Simulation summary

formula; symmetry; system; theory; work function [eV]
Zr2TiGa2; P4/mbm; (100) surface, 10.5 Å film; r2SCAN+D3(BJ)-ATM; 3.80